Computed values

trigonal tellurium(10-11) [P3_221, no. 154], 14.8 Å slab
functional: DFT-LDA
E_vac − EF: 4.80 eV
lab value: Te (P3121): work function 4.73 eV (approximate, photoelectric threshold)

Co4 Pd3, (100)-oriented film, ~10 Å slab cut parallel to {211} of the cubic parent structure, with Ni occupying the outermost Pd sites
functional: DFT-LDA
E_vac − EF: 4.37 eV

Hf3SnSe2S6 [C2/m], sheet, 2 layers
functional: PBE+D3(BJ)
E_vac − EF: 6.20 eV

Ag2 In3(0001) [P-3m1, no. 164], 5.8 Å slab
functional: DFT-LDA
remark: doubtful
E_vac − EF: 4.31 eV

Ir1 Mn3(0001) [P6_3/mmc, no. 194], 8.0 Å slab
functional: RPBE
remark: doubtful
E_vac − EF: 4.79 eV

C1 Ge1 Si2(11-20) [P3m1, no. 156], 5.2 Å slab
functional: PW91
E_vac − EF: 4.99 eV

2H-NbS2 [P63/mmc], sheet, 2 layers
functional: rSCAN
E_vac − EF: 6.28 eV

Cu1 Li1 O1(100) [I4/mmm, no. 139], 8.5 Å slab
functional: GGA-PBEsol
E_vac − EF: 5.39 eV

Fe3 Ni2(110) [I4/mmm, no. 139], 7.1 Å slab
functional: GGA-PBE
E_vac − EF: 4.50 eV

HfSn2S5Se, P substituting for S (site 3 of 5) in a sheet, 6.67% P
functional: r2SCAN meta-GGA
remark: doubtful
E_vac − EF: 6.50 eV

tantalum monophosphide(11-20) [P-6m2, no. 187], 16.4 Å slab
functional: GGA-PBE
E_vac − EF: 4.21 eV

BaSi [Cmcm], (001) surface, 4.1 Å film
functional: GGA-PBEsol
E_vac − EF: 2.24 eV

Mg1 P2 S6 Ti1 [C2, no. 5], atomically thin sheet, number of layers: 2
functional: PBE+rVV10L
remark: not the ground state
E_vac − EF: 4.38 eV

CrB-type calcium monosilicide(100), 4.5 Å slab
functional: r2SCAN meta-GGA
E_vac − EF: 3.18 eV

Ag2 Ga1 Sn1(11-20) [P-6m2, no. 187], 4.8 Å slab
functional: GGA-PBEsol
E_vac − EF: 4.29 eV

MoSi2-type FeAl2(100) [I4/mmm, no. 139], 4.5 Å slab
functional: GGA-PBE
remark: doubtful
E_vac − EF: 4.20 eV